Relaxed structures from a DFT study of Mg on Si's site next to interstitial C in SiC (P63mc)

They can include metastable forms and reference structures, such as a clean host or a free molecule. Learned potentials proposed many of the starting structures, and made any amorphous part.

A periodic cell (C81MgSi79, charge -2), relaxed in HSE06:
161
Lattice="-6.1558 10.6622 0 7.6948 -2.6655 -10.0772 -12.3116 -5.3311 0" pbc="T T T"
Si -6.06 -0.008 -10.071
Si -3.174 5.329 -10.076
Mg -4.619 -7.817 -10.045
Si -8.985 -0.018 -10.01
Si -0.252 5.306 -10.015
C -6.156 -5.336 -8.19
C -3.081 -5.34 -8.191
C -7.688 -2.662 -8.186
C -4.616 -2.672 -8.195
C -1.542 -2.663 -8.195
C 1.53 -2.665 -8.197
C 4.609 -2.665 -8.197
C -9.202 -0.001 -8.151
C -6.132 -0.009 -8.176
C -3.07 -0.005 -8.19
C 0.004 0.009 -8.197
C 3.078 0.007 -8.196
C -7.687 2.662 -8.184
C -4.614 2.659 -8.184
C -1.547 2.666 -8.192
C 1.542 2.681 -8.197
C -6.167 5.325 -8.192
C -3.105 5.323 -8.185
C -0.032 5.329 -8.157
C -10.772 2.653 -7.993
Si -6.154 -3.567 -7.56
Si -3.083 -3.568 -7.571
Si -0.005 -3.56 -7.57
Si -4.605 -0.9 -7.553
Si -1.533 -0.888 -7.562
Si 1.541 -0.885 -7.568
Si 4.619 -0.893 -7.566
Si -6.155 1.774 -7.554
Si -3.078 1.771 -7.554
Si 0.001 1.79 -7.57
Si 3.08 1.782 -7.563
Si -7.704 4.436 -7.558
Si -4.632 4.438 -7.551
Si 1.539 4.456 -7.569
Si -3.078 7.108 -7.572
Si -4.619 -6.241 -7.532
Si -7.673 -0.896 -7.531
Si -9.239 1.791 -7.53
Si -1.563 4.439 -7.538
Si 0.003 7.123 -7.535
C -7.693 -6.225 -5.669
C -9.236 -3.555 -5.669
C -6.161 -3.558 -5.663
C -3.091 -3.56 -5.687
C -10.771 -0.877 -5.671
C -4.614 -0.898 -5.663
C -1.535 -0.889 -5.677
C 1.538 -0.889 -5.681
C -6.15 1.772 -5.656
C -3.078 1.77 -5.662
C 0 1.794 -5.687
C -7.698 4.441 -5.656
C -4.624 4.438 -5.656
C -1.552 4.439 -5.656
C -6.159 7.1 -5.687
C -3.073 7.101 -5.688
C -7.685 -0.897 -5.645
C -12.332 1.766 -5.636
C -9.208 1.768 -5.63
C -10.775 4.461 -5.634
Si -1.55 -2.68 -5.071
Si 0.002 0.021 -5.056
Si -10.772 2.662 -5.054
Si -4.611 7.983 -5.072
Si -6.159 -5.333 -5.031
Si -7.698 -2.675 -5.033
Si -4.62 -2.674 -5.039
Si -9.227 0 -5.03
Si -6.149 -0.005 -5.031
Si -3.075 -0.012 -5.037
Si 3.078 -0.01 -5.044
Si -7.688 2.664 -5.027
Si -4.614 2.661 -5.032
Si -1.54 2.666 -5.037
Si 1.538 2.675 -5.045
Si -9.239 5.335 -5.032
Si -6.161 5.335 -5.035
Si -3.083 5.335 -5.037
Si -0.007 5.33 -5.033
Si -1.544 7.991 -5.032
C -9.228 -5.346 -3.166
C -10.771 -2.654 -3.17
C -4.624 -2.67 -3.154
C -3.088 -0.014 -3.163
C -0.001 0.064 -3.2
C -10.768 2.662 -3.154
C -1.543 2.675 -3.165
C -3.078 5.336 -3.151
C -7.707 7.971 -3.222
C -4.611 7.975 -3.223
C -7.704 -2.674 -3.147
C -12.31 -0.006 -3.146
C -9.231 -0.001 -3.145
C -6.159 -0.002 -3.146
C -13.852 2.666 -3.148
C -7.685 2.672 -3.141
C -4.614 2.665 -3.144
C -12.316 5.327 -3.145
C -9.235 5.331 -3.144
C -6.155 5.334 -3.142
Si -6.158 8.965 -2.608
Si -7.702 -4.454 -2.51
Si -10.752 -4.441 -2.512
Si -12.312 -1.789 -2.523
Si -9.243 -1.777 -2.514
Si -6.166 -1.783 -2.52
Si -3.064 -1.786 -2.512
Si -13.847 0.892 -2.521
Si -10.773 0.887 -2.522
Si -7.696 0.893 -2.517
Si -4.616 0.884 -2.511
Si -1.562 0.89 -2.51
Si -15.41 3.548 -2.509
Si -12.307 3.548 -2.522
Si -9.233 3.555 -2.522
Si -6.149 3.564 -2.514
Si -3.071 3.561 -2.517
Si -10.778 6.22 -2.52
Si -7.698 6.239 -2.532
Si -4.613 6.245 -2.533
C -6.821 8.967 -0.882
C -5.49 8.976 -0.879
C -10.568 -4.334 -0.7
C -1.744 0.998 -0.7
C -12.314 -1.79 -0.628
C -6.219 -1.768 -0.627
C -3.255 -1.773 -0.617
C -9.231 -1.732 -0.622
C -13.83 0.885 -0.624
C -10.773 0.888 -0.626
C -7.706 0.916 -0.626
C -4.677 0.904 -0.623
C -15.214 3.554 -0.612
C -12.249 3.552 -0.625
C -9.223 3.553 -0.627
C -6.153 3.592 -0.622
C -3.094 3.597 -0.624
C -13.801 6.22 -0.619
C -10.775 6.218 -0.624
C -7.724 6.227 -0.625
C -4.59 6.243 -0.625
Si -10.745 -2.665 -0.018
Si -7.724 -2.667 -0.007
Si -15.381 0.01 -0.003
Si -12.306 -0.02 -0.009
Si -9.231 0.019 -0.005
Si -6.186 0.009 -0.007
Si -3.12 0.024 -0.022
Si -10.745 2.659 -0.003
Si -7.682 2.687 -0.007
Si -4.621 2.683 -0.009
Si -1.574 2.667 -0.018
Si -15.354 5.347 -0.016
Si -12.292 5.325 0
Si -9.244 5.324 -0.006
Si -6.151 5.379 -0.007
